DFT results

[r²SCAN+rVV10] a-SiCN:H with 21 at.% H (modeled as Si46N32C26H28), reaction Si-N + H2O → Si-OH + H-N of one molecule with one Si-N bond, for the bond with the lowest-energy transition state found (remark: barely checked against measurements; the glass is a bond-switching model; this glass's gap and easiest reactions may be those of defects; probably about 0.2 eV too low, to judge by coupled cluster on molecules): activation energy relative to the molecule's lowest-energy state next to the bond = 0.45 eV